DFT results

Crystal & Symmetry & Functional & Spectral extent of optical hyperbolicity [eV] & Average interband ε₂ between 800 and 2500 nm \\
\hline
PdPt$_8$In$_2$ & #71 & r2SCAN & 0.00 & 57 \\
Pt$_2$InBi$_2$ & #11 & r2SCAN & 0.00 & 47 \\
Ca2ZrIr3 & P63/mmc & r2SCAN & 0.00 & 31 \\
La$_3$Mg$_4$Ir$_4$ & #71 & r2SCAN & 0.00 & 34 \\
Sr2Ir3AgSb4 & P-4m2 & r2SCAN & 0.00 & 31 \\
Zr$_3$TiC$_2$Se$_2$ & #156 & r2SCAN & 0.00 & 32 \\
Nb5Ni & Cmmm & r2SCAN & 0.00 & 83 \\
Zr$_4$Ir & #87 & r2SCAN & 0.00 & 45 \\
Y$_6$Ni$_2$Pt & #71 & r2SCAN & 0.00 & 36 \\
Ba3Al11 & Immm & r2SCAN & 0.00 & 43 \\
Ba$_2$YPt$_4$Sn$_3$ & #115 & r2SCAN & 0.00 & 30 \\
Ca$_3$HfPt$_4$ & #123 & r2SCAN & 0.00 & 46 \\
Zr$_4$ZnP & #124 & r2SCAN & 0.00 & 43 \\
AgZn$_3$Al$_4$ & #12 & r2SCAN & 0.00 & 82 \\
SrCu$_2$Ga$_2$ & #139 & r2SCAN & 0.00 & 32 \\
Sc2CuSi & Amm2 & r2SCAN & 0.00 & 31 \\
Ba3Cu4Si4 & C2/m & r2SCAN & 0.00 & 26 \\
SrNiRhSn$_2$ & #129 & r2SCAN & 0.00 & 39 \\
Ni$_6$Ge$_2$As & #189 & r2SCAN & 0.00 & 33 \\
Sc$_4$Ag$_3$Au$_2$ & #164 & r2SCAN & 0.00 & 45 \\
MgBi & #12 & r2SCAN+rVV10 & 1.78 & 8.2 \\
Ta$_5$W$_4$Rh & #123 & r2SCAN & 0.00 & 57 \\
Y$_2$Pt$_{12}$Si$_7$ & #147 & r2SCAN & 0.00 & 43 \\
LaAl$_2$C$_2$ & #164 & r2SCAN & 1.01 & 1.3 \\